First-principles data

Formula	Space group	Method	Result
ScPd3S4	#223	DFT (r2SCAN)	EFG V_zz (Sc) 0.00 ×10²¹ V/m²; EFG V_zz (S) -7.10 ×10²¹ V/m²; η_Q(S) 0.00; size of the S NMR quadrupolar coupling C_Q 11.9 MHz; highest NQR transition frequency for S 5.96 MHz
PdLi2TeO6	#34	DFT (r2SCAN)	EFG V_zz (Te) 3.82 ×10²¹ V/m²; η_Q(Te) 0.40
Sc6TeO12	#148	DFT (r2SCAN)	EFG V_zz (Sc) -5.31 ×10²¹ V/m²; η_Q(Sc) 0.40; size of the Sc NMR quadrupolar coupling C_Q 28.2 MHz; highest NQR transition frequency for Sc 5.95 MHz; EFG V_zz (Te) 2.24 ×10²¹ V/m²; η_Q(Te) 0.00
Zn16MgY2	#160	DFT (r2SCAN)	partial DOS of Y 4d states at E_F per eV and Y atom 0.69; partial DOS of Zn 3d states at E_F per eV and Zn atom 0.005
ZnSnB2O6	#148	DFT (r2SCAN)	number of electrons in occupied 3d states per Zn atom 10; Zn 3d-band center vs. VBM (occupied states) -3.79 eV; number of electrons in occupied 5s states per Sn atom 0.7; Sn 5s-band center vs. VBM (occupied states) -7.37 eV; number of electrons in occupied 5p states per Sn atom 0.9; Sn 5p-band center vs. VBM (occupied states) -4.92 eV
Au12Cu3Mn	#123	DFT (r2SCAN)	average Mn Bader charge 1.09 e; average Cu Bader charge 0.42 e; average Au Bader charge -0.19 e
Au4Ba3	#71	DFT (r2SCAN)	width of the hyperbolic frequency range 0.00 eV; average interband contribution to Im(ε) in the 800–2500 nm range 17
NbZr3Te8	#166	r²SCAN+rVV10	DOS at E_F 0.37 per eV per atom
Al2InAu2	#194	DFT (r2SCAN)	partial DOS of Au 5d states at E_F per eV and Au atom 0.077; partial DOS of In 5s states at E_F per eV and In atom 0.074; partial DOS of In 5p states at E_F per eV and In atom 0.40; partial DOS of Al 3p states at E_F per eV and Al atom 0.38
Ga3La2Ca	#123	DFT (r2SCAN)	size of the La NMR quadrupolar coupling C_Q 15.8 MHz; highest NQR transition frequency for La 3.39 MHz
InPt2Pu2	#127	DFT (r2SCAN)	size of the spin moment per plutonium atom with spin-orbit interaction included 4.51 μB
ZrPd5Si	P4/mmm	DFT (r2SCAN)	compression modulus 183 GPa